Calculated properties

Compound; Symmetry; System; Method; Distance between the Ga-Sb neighbours that the load stretches most (at 17.5% shear strain) [Å]; Distance between the Ga-Sb neighbours that the load stretches most (at 21% shear strain) [Å]; Distance between the Ga-Sb neighbours that the load stretches most (at 24.5% shear strain) [Å]; Distance between the Ga-Sb neighbours that the load stretches most (at 28% shear strain) [Å]; Distance between the Ga-Sb neighbours that the load stretches most (at 31.5% shear strain) [Å]
GaSb (gallium antimonide); #216; in shear on (001) along [100], other stresses relaxed; r2SCAN; 2.745; 2.758; 2.769; 2.773; 2.762